DFT results

## EuBaHfTiO6 [F-43m], (001) plane strained biaxially by -3%, remaining dimensions unchanged
PBE results
mean distance to the nearest neighbour: 2.120 Å
shortest distance from O to its first shell of neighbours: 1.922 Å
longest distance from O to its first shell of neighbours: 2.073 Å

## InTe, sheet, on the lattice of InSe
PBE results
mean distance to the nearest neighbour: 2.811 Å
height between the outermost atoms: 5.890 Å
mean distance from the Te site to its 3 nearest neighbours: 2.819 Å

## Ba2AgSb [Fm-3m], strained +3.38% in shear between [110] and [001]
PBE results
mean distance to the nearest neighbour: 3.563 Å
shortest distance from Sb to its first shell of neighbours: 3.576 Å
longest distance from Sb to its first shell of neighbours: 3.674 Å

## AcCl3 [P63/m], on the lattice of AcBr3
r²SCAN results
mean distance to the nearest neighbour: 3.119 Å
mean distance from the Cl site to its 3 nearest neighbours: 3.138 Å

## Al2B2N3P [P3m1], at the lattice parameters of Ga2B2N3P
PBEsol results
mean distance to the nearest neighbour: 1.719 Å
mean distance from the Al site to its first shell of neighbours: 1.881 Å

## CdSiAs2 [I-42d], at the lattice parameters of ZnSiAs2
PBE results
mean distance to the nearest neighbour: 2.381 Å
mean distance from the Cd site to its 4 nearest neighbours: 2.566 Å

## HfTi4N5 [R-3m], (0001) plane strained biaxially by +2%, remaining dimensions unchanged
PBEsol results
mean distance to the nearest neighbour: 2.155 Å
shortest distance from Ti to its first shell of neighbours: 2.139 Å
longest distance from Ti to its first shell of neighbours: 2.174 Å

## NaScO2 [R-3m], on the lattice of NaLuO2
PBE results
mean distance to the nearest neighbour: 2.304 Å
mean distance from the Sc site to its 6 nearest neighbours: 2.212 Å

## HfTi3Si2Ge2 [Pm], (001) plane strained biaxially by -2.25%, remaining dimensions unchanged
r²SCAN results
mean distance to the nearest neighbour: 2.500 Å
shortest distance from Ge to its first shell of neighbours: 2.524 Å
longest distance from Ge to its first shell of neighbours: 2.954 Å

## Mn2TiSnO6 [R3], at the lattice parameters of Mn2ZrSnO6
PBE results
mean distance to the nearest neighbour: 2.035 Å
mean distance from the Ti site to its 6 nearest neighbours: 2.058 Å

## In3GaN4 [Pm], +1.5% shear strain between [001] and [010]
PBEsol results
mean distance to the nearest neighbour: 2.049 Å
shortest distance from N to its first shell of neighbours: 1.946 Å
longest distance from N to its first shell of neighbours: 2.200 Å

## PdAg3Au2Sn2 [Pm], (010) plane strained biaxially by +1%, remaining dimensions unchanged
PBE results
mean distance to the nearest neighbour: 2.937 Å
shortest distance from Ag to its first shell of neighbours: 2.930 Å
longest distance from Ag to its first shell of neighbours: 3.109 Å

## TaS2, 2D sheet
PBEsol results
mean distance to the nearest neighbour: 2.461 Å
height between the outermost atoms: 3.071 Å
lattice constant a: 3.330 Å
mean distance from the Ta site to its 6 nearest neighbours: 2.461 Å

## ZrRu3C [Pm-3m], strained +4.5% in shear between [001] and [110]
PBE results
mean distance to the nearest neighbour: 2.206 Å
shortest distance from Zr to its first shell of neighbours: 2.846 Å
longest distance from Zr to its first shell of neighbours: 2.938 Å

## LuIn3 [Pm-3m], at the lattice parameters of LaIn3
PBE results
mean distance to the nearest neighbour: 3.390 Å
mean distance from the Lu site to its 12 nearest neighbours: 3.390 Å

## HfSTe, 2D sheet
PBE results
mean distance to the nearest neighbour: 2.669 Å
height between the outermost atoms: 3.201 Å
lattice constant a: 3.803 Å
mean distance from the Hf site to its 6 nearest neighbours: 2.728 Å